Calculated properties

harmonic transition-state theory on optB88-vdW//rev-vdW-DF2 run on the reaction CCHCHCCC* → CCHCHCC* + C* on Ru(10-11) (remark: the same calculation in rev-vdW-DF2 missed its lab check on barriers) finished: log10 of the forward rate constant in s⁻¹ at 200 °C = -0.2, log10 of the forward rate constant in s⁻¹ at 300 °C = 2.2, log10 of the forward rate constant in s⁻¹ at 400 °C = 3.8, lg(k_rev/s⁻¹) at 300 °C, site-normalised, unit coverages = -0.9
PBE0-D4//rev-vdW-DF2 run on the sublimation Ir2(cod)2(OEt)2(s) → Ir2(cod)2(OEt)2(g), molecular crystal, space group P2/c, 2 formula units per primitive cell (remark: the same calculation in rev-vdW-DF2 missed its lab check on differences between like compounds) finished: electronic sublimation energy (no vibrational corrections) = 134.0 kJ mol⁻¹, ΔH_sub(298 K) estimated as ΔE_static − 2RT = 129.0 kJ mol⁻¹, ΔE_disp (D4 part of the static sublimation energy) = 157.5 kJ mol⁻¹
HSE06 on r2SCAN geometries run on amorphous 4:1:1 indium-gallium-zinc oxide, H atom (neighbours In at 1.79 Å (which has 4 O), In at 2.39 Å (5 O); nearest O at 2.62 and 2.63 Å) at an O vacancy holding one H (charge +1; as H on metal; the missing O was bonded to 4 In; nearest metals In at 2.0 Å, In at 2.3 Å, In at 2.6 Å, In at 2.6 Å and In at 3.5 Å) (remark: such values missed their lab check, which had only other elements; a learned potential made the glass) finished: ²H quadrupole coupling constant C_Q = 0.055 MHz, quadrupolar asymmetry = 0.10
HSE06 ΔSCF run on Si3N4 capped with SiO2, Si atom (bonded to 1 H at 1.46 Å and 3 N at 1.72 to 1.75 Å; 6.8 Å into the amorphous Si3N4 from the interface) in a stack (remark: atoms' shifts narrowly missed their lab check; one small model of the interface; the frozen core made Si's shifts 12% too large in test molecules) finished: Si 2p BE shift (reference: mean peak position inside the amorphous Si3N4 film) = -0.55 eV
r2SCAN+rVV10 run on slab model of the monoclinic ZrO2 (-111) surface (P21/c, free-standing, 8 cation layers), exchange of one O for 2 F on both faces, 4 per face per 44 Å² cell (remark: not checked against measurements) finished: surface relaxation of the metal-layer spacing d_1,2 compared with the bulk crystal (first layer outermost, mean of both surfaces) = 4.9 %, surface relaxation of the metal-layer spacing d_2,3 compared with the bulk crystal (first layer outermost, mean of both surfaces) = 0.1 %, surface relaxation of the metal-layer spacing d_3,4 compared with the bulk crystal (first layer outermost, mean of both surfaces) = 0.2 %, surface relaxation of the metal-layer spacing d_4,5 compared with the bulk crystal (first layer outermost, mean of both surfaces) = 0.1 %
rev-vdW-DF2 on r2SCAN+rVV10 geometries run on hydrogenated amorphous silicon, with 10% H (modelled as H12Si108), one NO molecule (remark: not checked against measurements; a learned potential made the glass; the search can miss sites where the gas takes an electron or reacts; for the intact gas, which may also react with the glass; may be too low, as a cell with no path isn't counted; in some cells the gas reacts beyond the saddle) finished: barrier to permeation (highest point of the easiest path through the glass, relative to the free gas, median from one cell) = 1.10 eV, barrier to diffusion (highest point of the easiest path through the glass, relative to the lowest site, median from one cell) = 1.26 eV
r2SCAN+rVV10 run on (100) face of β-ZrF4, reaction Zr* + 4 F* + 4 Si(CH3)3(OCH3)(g) → Zr vacancy + Zr(OCH3)4(g) + 4 SiF(CH3)3(g) at a top Zr atom (originally bonded to 6 F), surface area of 1.54 nm² per cell (remark: this method missed its lab check on which materials etch) finished: net reaction energy per atom removed = 3.20 eV
r2SCAN on r2SCAN+rVV10 geometries run on OH-terminated α-cristobalite SiO2(101) bearing 4.9 single Si–OH groups per square nanometer, Hf atom (in C2H7HfO3; bonded to 3 O, and to 2 O of the surface) of the adsorbed product of the step O-Hf(OMe)3* + H2O → O-Hf(OH)(OMe)2* + MeOH (earlier: Hf(OMe)4 monomer binds at O-H and loses OMe as MeOH), adsorbate coverage of 0.61 per nm² (remark: the product may have lower forms) finished: Bader charge on Hf in the ground state = 2.60 e, Bader charge of Hf with the core hole (hole charge included) = 2.76 e, screening electrons gained by the adsorbate with the core hole (Bader count, which overstates charge transfer) = 0.29
LAK ΔSCF on r2SCAN geometries run on underdense amorphous InGaZnO4 of density 4.75 g/cm³, no defects, quench #5 (remark: such values missed their lab check; a learned potential made the glass) finished: shift of the mean ΔBE (O 1s − In 3d) from its value in crystalline In2O3 = 0.19 eV, Δ[EB(O 1s) − EB(Ga 2p)] (mean binding energies, relative to crystalline β-Ga2O3) = -0.10 eV, shift of the mean ΔBE (O 1s − Zn 2p) from its value in crystalline ZnO = -0.17 eV
harmonic transition-state theory on rev-vdW-DF2 run on CH3O* dissociation to CH3* + O* at the (0001) surface of cobalt (remark: this method missed its lab check on barriers) finished: log10 of the forward rate constant in s⁻¹ at 200 °C = -0.6, log10 of the forward rate constant in s⁻¹ at 300 °C = 1.8, log10 of the forward rate constant in s⁻¹ at 400 °C = 3.5, lg(k_rev/s⁻¹) at 300 °C, site-normalised, unit coverages = -2.9
TASK on r2SCAN geometries run on heavily Sb-doped Si3Ge (P-4m2) with 0.694% substitution on the Si sublattice (2.5×10²⁰ cm⁻³), ordered alloy, periodic array of neutral dopants, site beside 2 Si and 2 Ge, at the undoped r2SCAN lattice, site symmetry mm2, no spin-orbit coupling (remark: not checked against measurements; another form is close in energy, and other methods may prefer it; the sampled k-points may miss some valleys) finished: height of the Fermi level above the conduction band bottom in the undoped crystal with the same free-electron density and a uniform neutralising background = 0.299 eV
r2SCAN with HSE06 band edges run on α-Si3N4 (P31c), interstitial Li, in the growth that favours it most, with chemical potentials relative to the elements of -1.22 eV for Li (remark: a lower state may be missing; not checked against measurements) finished: formation energy at the VBM for charge state +1 = -2.35 eV, defect formation energy E^f for a mid-gap Fermi level = 0.71 eV
transition-state theory on r2SCAN+rVV10 run on Si(100)-(2×1), with one H on each dimer atom, reaction Si-H* + Ru(EtCp)2 → Si-Ru(EtCp)* + EtCpH (Ru(EtCp)2 = bis(ethylcyclopentadienyl)ruthenium) at a full inhibitor layer of butylphosphonic acid (bound by BuPO3H2 + H* → PC4H10O3* + H2; 5.1 per nm²), 1.18 nm² cell, gas at 10 Pa (remark: not checked against measurements; a surface atom is drawn up, over an unknown barrier; from a constrained structure, not a true saddle; its electronic state is in doubt; other bonds change too; with estimated vibrations) finished: Arrhenius activation energy at 250 °C, relative to the adsorbed state = 6.31 eV, log10(A / s⁻¹) for the reaction from the adsorbed state at 250 °C = 11.4, log10 of the rate constant from the adsorbed state in s⁻¹ at 250 °C = -49.4, lg of the reactive collision probability at the surface at 250 °C = -62.8
DFT-HSE06 run on 2H-WSe2, B(i) finished: dNN(B–W) at q = +1 = 1.99 Å, dNN(B–W) at q = -1 = 2.12 Å
PBE0-D3(BJ)//ωB97X-D3(BJ) run on gas-phase reaction Hf(CH3O)(MeCp)2(CH3) + cyclo[OSiH2OSiH2] → Hf(OSiH2OSiH2OCH3)(MeCp)2(CH3), second reactant: a molecular model of a siloxane ring of two Si; surface modeled: silica (remark: not checked against measurements) finished: H(products) − H(reactants) at 298 K = -163.4 kJ mol⁻¹
optB88-vdW//rev-vdW-DF2 run on reaction Ti(N(CH3)2)(Cp)* → Ti(N(CH3)2)* + (Cp)* on Al-terminated γ-TiAl(110) (remark: the same calculation in rev-vdW-DF2 missed its lab check) finished: ETS − EIS, with the adsorbed reactant as initial state = 2.02 eV
DD-r2SCAN run on C (Fd-3m, no. 227), Hg(C), most stable configuration of each charge state (remark: the spin is unsure) finished: donor level (0/+1) above Ev = 1.92 eV, dε(+1/0)/dP, referenced to the VBM = 2 meV/GPa, pressure coefficient of EC − ε(+1/0) = 3 meV/GPa
r2SCAN (VASP) run on GaAs (F-43m, no. 216), Tl_Ga at the ISF on the (111) plane, defect charge 0, its bulk site taken as zero (remark: not checked against measurements) finished: E_seg (hexagonal stacking, 0.4 Å from the fault midplane toward the cation face) = -0.038 eV, relative energy of the site in a hexagonally stacked layer 2.9 Å from the fault centre towards the anion-terminated face = -0.028 eV, segregation energy in a cubic-stacked layer 3.7 Å from the fault centre towards the cation face = -0.005 eV, segregation energy in a cubic-stacked layer 10.2 Å from the fault centre towards the cation face = 0.000 eV
r2SCAN+rVV10 run on orthorhombic Pca21 ZrO2 in which Al takes 12.5% of the metal sites by filling one adjacent metal plane after another normal to the a axis and 3.12% of the O atoms are removed to balance the charge, variable-cell relaxation to zero stress, Zr28Al4O62 supercell (remark: the polar phase is strongly distorted; linear only in small fields) finished: average clamped static dielectric constant = 32.6, static dielectric tensor component ε11 at fixed strain, with 1 along the long axis a = 20.0, b-axis static k value at fixed strain = 29.8, static dielectric constant along the polar c axis at fixed strain = 48.0
transition-state theory on PBEsol run on a single Ir adatom at a B step (with a triangular microfacet), with Ni in every second site of its edge, of Ir(111) (remark: the same calculation in r2SCAN+rVV10 missed its lab check on barriers; the adatom is metastable, as it's lower once it enters or rearranges the surface; the added element's arrangement is assumed) finished: jump rate per path over the step edge to the lower terrace at 25 °C = 4.2e-05 s⁻¹, jump rate per path over the step edge to the lower terrace at 100 °C = 0.093 s⁻¹, jump rate per path over the step edge to the lower terrace at 250 °C = 610 s⁻¹, jump rate per path over the step edge to the lower terrace at 400 °C = 79000 s⁻¹
DD-RSH-CAM run on wurtzite AlN (P63mc), Pb on Al's site (remark: a charge may not be stable; this method missed its lab check on levels) finished: E_ZPL (hole capture, initial charge 0) = 4.15 eV, lattice relaxation energy for hole capture by the 0 charge state = 0.92 eV, mean phonon energy Eph for capture of a hole by the 0 charge state = 75 meV, Huang–Rhys factor S (lower bound, hole capture, q = 0) = 12.2, classical nonradiative hole-trapping barrier (defect charge 0 before capture) = 2.84 eV, luminescence band maximum for radiative capture of a hole by the defect with charge 0 = 3.23 eV
HSE06 on r2SCAN geometries run on amorphous 3:1:2 indium-gallium-zinc oxide, O atom (bonded to 3 In and 1 Ga at 1.87 to 2.49 Å), no defects, quench #4 (remark: such values missed their lab check; a learned potential made the glass) finished: electric quadrupole coupling constant C_Q of the O-17 nucleus = -3.35 MHz
rev-vdW-DF2//r2SCAN+rVV10 run on HCl-treated bixbyite In2O3(111) (bare before treatment, 5.1 HCl/nm² adsorbed), surface area of 1.78 nm² per cell (remark: a rebuilt layer, which a real surface needn't reach) finished: vacuum potential energy step change from the unmodified surface, relative to the deep-slab potential = 0.47 eV
HISS run on monoclinic gallium oxide, technetium-for-gallium substitution, Ga site with 6 O ligands, mean bond length 2.00 Å, net spin moment 1 μB when the charge is +3 and 2 μB when it is +2, metastable geometry at charge +3 finished: ΔQ in the one-dimensional configuration coordinate diagram (+3/+2) = 2.70 amu^½ Å, maximum displacement of any atom between the q = +3 and q = +2 geometries = 0.15 Å
rev-vdW-DF2 run on iodine adatom on free-standing monolayer hexagonal BN (remark: not checked against measurements) finished: ΔEf (q = 0, solid I reference) = 1.10 eV
DFT-PBEsol run on wurtzite ZnO with Cd on 25% of the cation sites, stress-free, one quasi-random Zn36Cd12O48 cell (remark: not checked against measurements) finished: a = 3.321 Å, cell parameter c = 5.324 Å
harmonic transition-state theory on r2SCAN+rVV10//rev-vdW-DF2 run on CCHCHCHC* dissociation into CHCHCHC* and C* on Rh(111) (remark: the same calculation in rev-vdW-DF2 missed its lab check on barriers; the slab's lower magnetic state isn't used) finished: log10 of the forward rate constant in s⁻¹ at 200 °C = -4.7, log10 of the forward rate constant in s⁻¹ at 300 °C = -1.7, log10 of the forward rate constant in s⁻¹ at 400 °C = 0.5, lg(k_rev/s⁻¹) at 300 °C, site-normalised, unit coverages = 1.8
B2GP-PLYP-D3(BJ)//ωB97X-D3(BJ) run on gas-phase dissociative electron attachment e⁻ + ZrMe2 → ZrMe + CH3⁻ (remark: not checked against measurements; a ground state's spin is unsure; spin-contaminated) finished: 0 K thermochemical limit for the reaction = 3.02 eV
ωB97M-V/C-PCM//B3LYP-D4 run on the aqueous cleavage of the Si-N bond of Si(NH2)2F-N(SiH3)2 (a cluster model of silicon nitride) by OH⁻, 3 further explicit waters, etchant at 1 mol/L, associative path (remark: this method missed its lab check; probably overstates the barrier, as another protonated group would leave first; ωB97M-V's Si-N barriers are far below those from measured etch rates) finished: effective activation Gibbs energy at 25 °C (maximum rise above the lowest preceding minimum, reactants and off-path minima included) = 48.9 kJ mol⁻¹, log10 of the Eyring rate constant per bond (s⁻¹) at 25 °C and 1 M etchant = 4.2
r2SCAN-D4//ωB97X-D3(BJ) run on gas-phase dissociative ionization e⁻ + CH2FCH=CH2 → C2H3⁺ + CH2F + 2 e⁻, parent molecule: 3-fluoropropene finished: 0 K thermochemical limit for the reaction = 12.74 eV
rev-vdW-DF2 run on fragmentation of adsorbed CH2C(CH2)N into CH2CN and CH2 adspecies on Si-terminated CoSi2(111) (remark: not checked against measurements) finished: energy change of the surface reaction, each species adsorbed on its own = 0.89 eV
r2SCAN+rVV10//rev-vdW-DF2 run on V3Al (Pm-3n) (remark: not checked against measurements; has imaginary modes) finished: Gf at 200 °C (harmonic phonon calculation) = -0.175 eV atom⁻¹, Gf at 300 °C (harmonic phonon calculation) = -0.177 eV atom⁻¹, Gf at 400 °C (harmonic phonon calculation) = -0.179 eV atom⁻¹